rhombohedral Ga4BAs3Sb2 in R3m, rhombohedral, neutral As vacancy (site 1 of 3), vs. pure elements, 40 atoms/cell
functional: r²SCAN
remark: doubtful
formation energy E_f: 2.37 eV

Ag2HgGeS2Se2 in C2, neutral S-on-Se antisite, 32-atom cell, from the pure elements
functional: r2SCAN+D3(BJ)
remark: doubtful: it includes the strain energy of another functional's geometry
formation energy E_f: -0.10 eV

orthorhombic MgAg14Al in Amm2, orthorhombic, neutral Ag vacancy (site 4 of 7), vs. pure elements, 32 atoms/cell
functional: r²SCAN
remark: doubtful: it includes the strain energy of another functional's geometry
formation energy E_f: 0.58 eV

tetragonal Fe7Ir in I4/mmm, tetragonal, neutral Fe vacancy (site 2 of 3), 32-atom simulation cell, Ir-rich chemical potentials
functional: MS0
remark: doubtful: it includes the strain energy of another functional's geometry
formation energy E_f: 2.25 eV

tetragonal Ti3MoRuCo in P4mm, tetragonal, neutral Ru vacancy, vs. pure elements, 24 atoms/cell
functional: WC
remark: doubtful: it includes the strain energy of another functional's geometry
formation energy E_f: 3.23 eV

trigonal ZrNb3V8 in P3m1, trigonal, neutral Nb vacancy (next to 3 Nb, 12 V and 1 Zr), vs. pure elements, 36 atoms/cell
functional: GGA-PBEsol
formation energy E_f: 5.43 eV

cubic FrSnBr3 in Pm-3m, cubic, neutral Fr vacancy, vs. pure elements, 35 atoms/cell
functional: GGA-PBEsol
formation energy E_f: 3.06 eV

rhombohedral Mg2RuGa3 in R-3m, rhombohedral, neutral Mg vacancy, vs. pure elements, 24 atoms/cell
functional: r²SCAN
formation energy E_f: 1.30 eV

Hf4CuGa in P4/mcc, neutral B interstitial, 24-atom cell, from the pure elements
functional: GGA-PBEsol
formation energy E_f: 0.07 eV

rhombohedral Y8PSe4S3 in R-3m, rhombohedral, neutral S vacancy, vs. pure elements, 32 atoms/cell
functional: PET-OMat-S (machine-learned potential)
formation energy E_f: 4.37 eV

monoclinic La4Y2O9 in Cm, monoclinic, neutral O vacancy (site 9 of 9), vs. pure elements, 30 atoms/cell
functional: SevenNet-l3i5+D3(BJ) (machine-learned potential)
formation energy E_f: 6.81 eV

orthorhombic Rb3TaS2Se2 in Fmm2, orthorhombic, neutral Se vacancy, vs. pure elements, 32 atoms/cell
functional: r²SCAN
formation energy E_f: 4.24 eV

tetragonal In5Ga2As7 in I-4m2, tetragonal, neutral As vacancy (site 2 of 4), vs. pure elements, 28 atoms/cell
functional: GGA-PBEsol
formation energy E_f: 2.32 eV

Pd5Ag2Te in I4mm, neutral Ag-on-Pd antisite (12-fold site), 32-atom cell, from the pure elements
functional: r²SCAN
formation energy E_f: 0.33 eV

tetragonal La2Pt2Pd4B in I4/mmm, tetragonal, neutral La vacancy, vs. pure elements, 36 atoms/cell
functional: GGA-PBEsol
formation energy E_f: 3.32 eV

trigonal HfPtS4 in P-3m1, trigonal, neutral S-on-Pt antisite, vs. pure elements, 24 atoms/cell
functional: LDA
remark: doubtful: it includes the strain energy of another functional's geometry
formation energy E_f: 2.29 eV

V2IrC in P63/mmc, neutral V-on-Ir antisite, 32-atom cell, from the pure elements
functional: r²SCAN
formation energy E_f: 0.62 eV

tetragonal PdIn2 in I4/mcm, tetragonal, neutral native Pd interstitial, 24-atom simulation cell, In-rich chemical potentials
functional: HSE
remark: doubtful: it includes the strain energy of another functional's geometry
formation energy E_f: 1.78 eV

hexagonal Zr3PdAu2Zn3 in P-62m, hexagonal, neutral native Zn interstitial, vs. pure elements, 27 atoms/cell
functional: GGA-PBEsol
formation energy E_f: 0.98 eV

orthorhombic ordered Hg0.5Zn0.5Te in C222, orthorhombic, neutral Te vacancy (site 2 of 2), vs. pure elements, 24 atoms/cell
functional: r2SCAN+D4
remark: doubtful: it includes the strain energy of another functional's geometry
formation energy E_f: 2.12 eV

rhombohedral LaF2I in R-3m, rhombohedral, neutral I vacancy, vs. pure elements, 32 atoms/cell
functional: HSE06+D3(BJ)
remark: doubtful: it includes the strain energy of another functional's geometry
formation energy E_f: 4.34 eV

H2Ti6O13 in C2/m, neutral H vacancy, 42-atom cell, from the pure elements
functional: SevenNet-l3i5 (machine-learned potential)
formation energy E_f: 1.91 eV

tetragonal V2CoAl in I4/mmm, tetragonal, neutral vanadium-on-Al antisite, vs. pure elements, 32 atoms/cell
functional: GGA-PBEsol
formation energy E_f: 0.98 eV

Ag11CuSn3Sb in Pmm2, neutral Sn vacancy (next to 12 Ag), 32-atom cell, from the pure elements
functional: LDA
remark: doubtful: it includes the strain energy of another functional's geometry
formation energy E_f: 1.73 eV